DFT results

r²SCAN predicts that the (114) face of ZrTiAs (space group I4/mmm) has a work function of 3.54 eV. r²SCAN predicts that BaPd2As2 (space group I4/mmm) has a density of 7.82 g/cm3, a decomposition energy ΔEd (compound minus competing phases) of -15 meV/atom, an atomisation energy per atom of 4.05 eV per atom and a density of states at the Fermi level of 0.40 per eV per atom. HSE06 predicts that Sb3AsTe6 (space group R3m) has a calculated energy gap of 0.41 eV. HSE06 predicts that In3VO6 (space group Ia-3) has a largest local moment of 1.59 μB and a saturation magnetization of 0.00 T. a search for surface states (r2SCAN) gives CuCdAlS3 (space group C222_1) (remark: may differ on a face or cut of like energy) a calculated total in-gap energy width of surface states of 0.00 eV, a calculated intrusion of filled surface bands into the bulk gap of 0.00 eV and a calculated extension of empty surface states into the gap from the conduction band edge of 0.00 eV. r2SCAN+rVV10 gives the (10-14) face of GeAs4Te7 (space group P-3m1) an E_surf of 0.37 J/m². r²SCAN predicts that Ge3P4 (space group P-43m) has a magnetic moment per atom of 0.00 μB/atom. PBEsol gives W2CuAl5 (space group P-4m2) a mean surface energy of the equilibrium morphology of 2.15 J/m², a flatness of the Wulff polyhedron of 1.12, an elongation of the Wulff polyhedron of 1, a sphericity of the equilibrium crystal shape of 0.93 and a formation energy E_f of 5 nm NPs of 0.091 eV per atom. r²SCAN gives ZnInAlTe4 (space group I-4) a magnetic moment per atom of 0.00 μB/atom. r²SCAN predicts that Lu3B5O12 (space group Pmna) has a B0 of 211 GPa. r²SCAN predicts that the (201) face of Hf5TiN5 (space group C2/m) has a work function of 2.74 eV. HSE06+D3 gives CdGa4Sb4Se (space group R3m) a magnetic moment per atom of 0.00 μB/atom. r²SCAN predicts that Sc2GeTe (space group R-3m) has a B0 of 72 GPa. r²SCAN predicts that the (100) surface of ZnZr6N3 (space group P21/m) has a work function of 3.76 eV. HSE06 gives Ga3W(NO2)4(NO3)16 (space group P1) a calculated energy gap of 1.79 eV. HSE06+D3 gives AgMgGaTe3 (space group P-4) a magnetic moment per atom of 0.00 μB/atom.